First-principles data

Task: estimate the GGA-PBEsol result for orthorhombic ZnAg<sub>2</sub>GeS<sub>2</sub>Se<sub>2</sub> (Fmm2).
Answer: E$_{form}$ -0.31 eV per atom

Q: What does r²SCAN give for Zn3CdSi4As6Sb2 (P1)?
A: The E$_{form}$ is -0.17 eV per atom.

Q: What does r²SCAN give for SrAu$_{2}$GeS$_{2}$Se$_{2}$ (P2$_{1}$2$_{1}$2, no. 18) (P21212 atomic arrangement with 54% mixed pairs)?
A: The E$_{form}$ is -0.79 eV per atom.

Task: estimate the SevenNet-0 (machine-learned potential) result for RbCuInF6 (P-31m).
Answer: E$_{form}$ -2.17 eV per atom

Q: What does LDA give for La3Pt7Pd2 (R-3m) (remark: doubtful: it includes the strain energy of another functional's geometry)?
A: The E$_{form}$ is -0.90 eV per atom.

Task: estimate the r2SCAN+rVV10 result for GeSbS (C2/m, no. 12).
Answer: E$_{form}$ -0.17 eV per atom

Q: What does r²SCAN give for PbMgSn2SeS3 (Cm) (remark: doubtful: it includes the strain energy of another functional's geometry)?
A: The E$_{form}$ is -0.74 eV per atom.

Task: estimate the rSCAN result for Hf$_{4}$GaGeC$_{2}$ (P$\bar{6}$m2, no. 187) (remark: doubtful: it includes the strain energy of another functional's geometry).
Answer: E$_{form}$ -0.93 eV per atom